Compound; Case; Functional; Remark; Peak total electron-impact ionization cross section [Å²]
gaseous BHBr2; name: dibromoborane; binary-encounter-Bethe (BEB) theory on G0W0 levels//ωB97X-D3(BJ); this method missed its lab check; 10.6